transition-state theory on rev-vdW-DF2//r²SCAN+rVV10 run on amorphous HfO2 surface with an OH density of 6.7 nm⁻², Hf(NO3)4 adsorbed on a full inhibitor layer of bis(dimethylamino)dimethylsilane (bound by SiMe2(NMe2)2 + H* → SiC4H12N* + C2H7N; 1.7 per nm²), surface cell area 1.19 nm², p = 10 Pa (remark: not checked against measurements; one patch of a glass that a learned potential made; with estimated vibrations) finished: log10 of the equilibrium site occupancy (fraction of sites) by the intact molecule at 250 °C, neglecting reactions = -10.2
transition-state theory on rev-vdW-DF2//r²SCAN+rVV10 run on clean TiN (100) facet, tris(methylcyclopentadienyl)yttrium adsorbed on a full inhibitor layer of aniline (bound by aniline → C6H6N* + ½ H2; 4.5 per nm²), surface cell area 1.78 nm², p = 10 Pa (remark: not checked against measurements; with estimated vibrations) finished: log10 of the equilibrium site occupancy (fraction of sites) by the intact molecule at 250 °C, neglecting reactions = -10.6
transition-state theory on rev-vdW-DF2//r²SCAN+rVV10 run on clean tungsten (110) surface, MoF6 adsorbed on a full inhibitor layer of aniline (bound by aniline → C6H6N* + ½ H2; 2.7 per nm²), less one molecule per cell,, surface cell area 1.48 nm², p = 10 Pa (remark: not checked against measurements; with estimated vibrations) finished: log10 of the equilibrium site occupancy (fraction of sites) by the intact molecule at 400 °C, neglecting reactions = 0.0
transition-state theory on ωB97M-V//r²SCAN+rVV10 run on amorphous SiO2 with 4.1 OH per nm², (cyclopentadienyl)tris(dimethylamido)hafnium adsorbed on a full inhibitor layer of (dimethylamino)dimethyl(octyl)silane (bound by SiMe2(nOct)(NMe2) + H* → SiC10H23* + C2H7N; 2.8 per nm²), 1.45 nm² cell, gas at 10 Pa (remark: not checked against measurements; one patch of a glass that a learned potential made; the slab has a lower form; with estimated vibrations) finished: log10 of the equilibrium site occupancy (fraction of sites) by the intact molecule at 250 °C, neglecting reactions = -4.2
transition-state theory on r²SCAN+rVV10 run on clean copper (111) surface, (cyclopentadienyl)tris(dimethylamido)hafnium adsorbed on a full inhibitor layer of butanoic acid (bound by nPrCOOH → C4H7O2* + ½ H2; 6.1 per nm²), less one molecule per cell,, surface cell area 1.48 nm², p = 10 Pa (remark: not checked against measurements; with estimated vibrations) finished: log10 of the equilibrium site occupancy (fraction of sites) by the intact molecule at 250 °C, neglecting reactions = -10.3